Simulation summary

r²SCAN gives an O atom (bonded to 1 In and 2 Ga; 3.48 Å from the defect) at an O vacancy (charge +2; the missing O was bonded to 2 Ga and 1 Zn; nearest metals Ga at 2.0 Å, Ga at 2.3 Å, Ga at 2.6 Å, Zn at 2.7 Å and In at 3.4 Å) in a-InGaZnO (In:Ga:Zn = 1:4:1) (remark: such values missed their lab check; a learned potential made the glass; includes a lasting rearrangement of the glass) a ¹⁷O quadrupole coupling C_Q (eQV_zz/h) of 5.48 MHz and an EFG asymmetry parameter η of 0.08. HSE06 on r²SCAN geometries gives an O atom (bonded to 2 In and 1 Zn; to 2 In and 2 Zn without the defect; 1.91 Å from the defect) at an O vacancy (charge +2; the missing O was bonded to 2 In and 1 Ga; nearest metals Ga at 2.3 Å, In at 2.5 Å, In at 2.6 Å, Zn at 2.9 Å and In at 3.1 Å) in amorphous In-Ga-Zn oxide (In:Ga:Zn = 3:2:1) (remark: such values missed their lab check; a learned potential made the glass; the sign means little, as η is near 1) a ¹⁷O quadrupole coupling C_Q (eQV_zz/h) of -5.27 MHz.